CH<sub>3</sub>NC(CH<sub>3</sub>)NCH<sub>2</sub>* on Ni(111)
functional: rev-vdW-DF2
remark: this method missed its lab check on binding energies
harmonic Gibbs free energy of adsorption at 10 Pa and 200 °C: -1.14 eV
harmonic Gibbs free energy of adsorption at 10 Pa and 300 °C: -0.85 eV
harmonic Gibbs free energy of adsorption at 10 Pa and 400 °C: -0.55 eV

Al(CH3CH(CH2)CH3)2(N(CH3)2) adsorbed on Al-terminated Al3Ti(110)
functional: rev-vdW-DF2
remark: this method missed its lab check on binding energies
harmonic Gibbs free energy of adsorption at 10 Pa and 200 °C: -0.34 eV
harmonic Gibbs free energy of adsorption at 10 Pa and 300 °C: -0.03 eV
harmonic Gibbs free energy of adsorption at 10 Pa and 400 °C: 0.28 eV

TaF<sub>5</sub> adsorbed on the (110) facet of Al<sub>3</sub>Ta with Al as the terminating layer
functional: rev-vdW-DF2
remark: this method missed its lab check on binding energies
harmonic Gibbs free energy of adsorption at 10 Pa and 200 °C: -0.78 eV
harmonic Gibbs free energy of adsorption at 10 Pa and 300 °C: -0.50 eV
harmonic Gibbs free energy of adsorption at 10 Pa and 400 °C: -0.21 eV

cyclic adsorbate cyclo[CH<sub>2</sub>CH<sub>2</sub>CH<sub>2</sub>CH<sub>2</sub>CHCH] on a Ru(10-11) slab
functional: r²SCAN+rVV10//rev-vdW-DF2
remark: the same calculation in rev-vdW-DF2 missed its lab check on binding energies
harmonic Gibbs free energy of adsorption at 10 Pa and 200 °C: -0.77 eV
harmonic Gibbs free energy of adsorption at 10 Pa and 300 °C: -0.51 eV
harmonic Gibbs free energy of adsorption at 10 Pa and 400 °C: -0.24 eV

Al(N,N'-dimethylacetamidinate)I2 fragment on Al/Co-terminated CoAl(110), Me-amd: N,N'-dimethylacetamidinate
functional: r²SCAN+rVV10//rev-vdW-DF2
remark: the same calculation in rev-vdW-DF2 missed its lab check on binding energies; an adsorbate has partly split; the slab's lower magnetic state isn't used
harmonic Gibbs free energy of adsorption at 10 Pa and 200 °C: -2.39 eV
harmonic Gibbs free energy of adsorption at 10 Pa and 300 °C: -2.10 eV
harmonic Gibbs free energy of adsorption at 10 Pa and 400 °C: -1.81 eV

BH<sub>2</sub>I* on Mo(321)
functional: RPBE//rev-vdW-DF2
remark: the same calculation in rev-vdW-DF2 missed its lab check on binding energies
harmonic Gibbs free energy of adsorption at 10 Pa and 200 °C: -1.09 eV
harmonic Gibbs free energy of adsorption at 10 Pa and 300 °C: -0.84 eV
harmonic Gibbs free energy of adsorption at 10 Pa and 400 °C: -0.58 eV

EtCpH adsorbed on Co/Si-terminated CoSi2(110), EtCpH: 1-ethylcyclopentadiene
functional: optB88-vdW//rev-vdW-DF2
remark: the same calculation in rev-vdW-DF2 missed its lab check on binding energies
harmonic Gibbs free energy of adsorption at 10 Pa and 200 °C: -0.07 eV
harmonic Gibbs free energy of adsorption at 10 Pa and 300 °C: 0.25 eV
harmonic Gibbs free energy of adsorption at 10 Pa and 400 °C: 0.58 eV

atomic F adsorbed on Si-terminated MnP-type RhSi(011) (axes b < a < c)
functional: RPBE//rev-vdW-DF2
remark: the same calculation in rev-vdW-DF2 missed its lab check on binding energies
harmonic Gibbs free energy of adsorption at 10 Pa and 200 °C: -4.07 eV
harmonic Gibbs free energy of adsorption at 10 Pa and 300 °C: -3.86 eV
harmonic Gibbs free energy of adsorption at 10 Pa and 400 °C: -3.65 eV

MoOBr<sub>4</sub> surface species on an MoSi<sub>2</sub>(112) slab (tetragonal, Si-terminated)
functional: r²SCAN+rVV10//rev-vdW-DF2
remark: the same calculation in rev-vdW-DF2 missed its lab check on binding energies; the surface itself rearranges; some starts fell apart, so it may be short-lived
harmonic Gibbs free energy of adsorption at 10 Pa and 200 °C: -2.60 eV
harmonic Gibbs free energy of adsorption at 10 Pa and 300 °C: -2.32 eV
harmonic Gibbs free energy of adsorption at 10 Pa and 400 °C: -2.05 eV

NH<sub>3</sub>* on Rh(211)
functional: RPBE//rev-vdW-DF2
remark: the same calculation in rev-vdW-DF2 missed its lab check on binding energies
harmonic Gibbs free energy of adsorption at 10 Pa and 200 °C: 0.37 eV
harmonic Gibbs free energy of adsorption at 10 Pa and 300 °C: 0.58 eV
harmonic Gibbs free energy of adsorption at 10 Pa and 400 °C: 0.78 eV

adsorbed CH<sub>3</sub>Cl on Al-terminated θ-CuAl<sub>2</sub>(001)
functional: optB88-vdW//rev-vdW-DF2
remark: the same calculation in rev-vdW-DF2 missed its lab check on binding energies
harmonic Gibbs free energy of adsorption at 10 Pa and 200 °C: 0.66 eV
harmonic Gibbs free energy of adsorption at 10 Pa and 300 °C: 0.86 eV
harmonic Gibbs free energy of adsorption at 10 Pa and 400 °C: 1.06 eV

AlH2F adsorbed on W(110)
functional: optB88-vdW//rev-vdW-DF2
remark: the same calculation in rev-vdW-DF2 missed its lab check on binding energies; some starts fell apart, so it may be short-lived
harmonic Gibbs free energy of adsorption at 10 Pa and 200 °C: -1.92 eV
harmonic Gibbs free energy of adsorption at 10 Pa and 300 °C: -1.68 eV
harmonic Gibbs free energy of adsorption at 10 Pa and 400 °C: -1.43 eV

AlH<sub>2</sub>I on Al/Rh-terminated RhAl(110)
functional: optB88-vdW//rev-vdW-DF2
remark: the same calculation in rev-vdW-DF2 missed its lab check on binding energies; a bond is so stretched that an adsorbate may be little more than its pieces; some starts fell apart, so it may be short-lived
harmonic Gibbs free energy of adsorption at 10 Pa and 200 °C: -1.80 eV
harmonic Gibbs free energy of adsorption at 10 Pa and 300 °C: -1.55 eV
harmonic Gibbs free energy of adsorption at 10 Pa and 400 °C: -1.31 eV

AlH(N(CH<sub>3</sub>)<sub>2</sub>)2* on Al/Ni-terminated NiAl(110)
functional: RPBE//rev-vdW-DF2
remark: the same calculation in rev-vdW-DF2 missed its lab check on binding energies
harmonic Gibbs free energy of adsorption at 10 Pa and 200 °C: 0.38 eV
harmonic Gibbs free energy of adsorption at 10 Pa and 300 °C: 0.69 eV
harmonic Gibbs free energy of adsorption at 10 Pa and 400 °C: 1.00 eV

AlH3(N(CH3)3) adsorbed on Cu(111)
functional: RPBE//rev-vdW-DF2
remark: the same calculation in rev-vdW-DF2 missed its lab check on binding energies
harmonic Gibbs free energy of adsorption at 10 Pa and 200 °C: 0.73 eV
harmonic Gibbs free energy of adsorption at 10 Pa and 300 °C: 0.99 eV
harmonic Gibbs free energy of adsorption at 10 Pa and 400 °C: 1.24 eV

atomic I adsorbed on Si-terminated C49-TiSi2(021) (axes a < c < b)
functional: rev-vdW-DF2
remark: this method missed its lab check on binding energies
harmonic Gibbs free energy of adsorption at 10 Pa and 200 °C: -1.81 eV
harmonic Gibbs free energy of adsorption at 10 Pa and 300 °C: -1.61 eV
harmonic Gibbs free energy of adsorption at 10 Pa and 400 °C: -1.40 eV

atomic Br on the Si-terminated WSi<sub>2</sub>(112) surface (tetragonal phase)
functional: RPBE//rev-vdW-DF2
remark: the same calculation in rev-vdW-DF2 missed its lab check on binding energies
harmonic Gibbs free energy of adsorption at 10 Pa and 200 °C: -1.95 eV
harmonic Gibbs free energy of adsorption at 10 Pa and 300 °C: -1.75 eV
harmonic Gibbs free energy of adsorption at 10 Pa and 400 °C: -1.55 eV

HCHO adsorbed on Ir(111)
functional: optB88-vdW//rev-vdW-DF2
remark: the same calculation in rev-vdW-DF2 missed its lab check on binding energies; some starts fell apart, so it may be short-lived
harmonic Gibbs free energy of adsorption at 10 Pa and 200 °C: 0.31 eV
harmonic Gibbs free energy of adsorption at 10 Pa and 300 °C: 0.57 eV
harmonic Gibbs free energy of adsorption at 10 Pa and 400 °C: 0.84 eV

C<sub>2</sub>H<sub>4</sub>_ad on N-term. ε-TaN(10-11)
functional: r²SCAN+rVV10//rev-vdW-DF2
remark: the same calculation in rev-vdW-DF2 missed its lab check on binding energies
harmonic Gibbs free energy of adsorption at 10 Pa and 200 °C: -1.15 eV
harmonic Gibbs free energy of adsorption at 10 Pa and 300 °C: -0.90 eV
harmonic Gibbs free energy of adsorption at 10 Pa and 400 °C: -0.66 eV

CH3C(CH3)NH adsorbed on Si-terminated TaSi2(10-12)
functional: r²SCAN+rVV10//rev-vdW-DF2
remark: the same calculation in rev-vdW-DF2 missed its lab check on binding energies
harmonic Gibbs free energy of adsorption at 10 Pa and 200 °C: -0.41 eV
harmonic Gibbs free energy of adsorption at 10 Pa and 300 °C: -0.12 eV
harmonic Gibbs free energy of adsorption at 10 Pa and 400 °C: 0.18 eV

AlCl adsorbed on Al/Sc-terminated Al3Sc(111)
functional: RPBE//rev-vdW-DF2
remark: the same calculation in rev-vdW-DF2 missed its lab check on binding energies
harmonic Gibbs free energy of adsorption at 10 Pa and 200 °C: -0.63 eV
harmonic Gibbs free energy of adsorption at 10 Pa and 300 °C: -0.40 eV
harmonic Gibbs free energy of adsorption at 10 Pa and 400 °C: -0.17 eV

AlHCl<sub>2</sub> adsorbed on Al-terminated γ-TiAl(110)
functional: optB88-vdW//rev-vdW-DF2
remark: the same calculation in rev-vdW-DF2 missed its lab check on binding energies
harmonic Gibbs free energy of adsorption at 10 Pa and 200 °C: -0.62 eV
harmonic Gibbs free energy of adsorption at 10 Pa and 300 °C: -0.35 eV
harmonic Gibbs free energy of adsorption at 10 Pa and 400 °C: -0.10 eV

surface-bound MoOBr<sub>3</sub> on (001)-oriented, Mo/N-terminated beta-phase Mo<sub>2</sub>N
functional: r²SCAN+rVV10//rev-vdW-DF2
remark: the same calculation in rev-vdW-DF2 missed its lab check on binding energies
harmonic Gibbs free energy of adsorption at 10 Pa and 200 °C: -4.52 eV
harmonic Gibbs free energy of adsorption at 10 Pa and 300 °C: -4.20 eV
harmonic Gibbs free energy of adsorption at 10 Pa and 400 °C: -3.89 eV

AlF<sub>3</sub> adsorbed on the (100) facet of RuAl with Al as the terminating layer
functional: optB88-vdW//rev-vdW-DF2
remark: the same calculation in rev-vdW-DF2 missed its lab check on binding energies
harmonic Gibbs free energy of adsorption at 10 Pa and 200 °C: -1.48 eV
harmonic Gibbs free energy of adsorption at 10 Pa and 300 °C: -1.21 eV
harmonic Gibbs free energy of adsorption at 10 Pa and 400 °C: -0.96 eV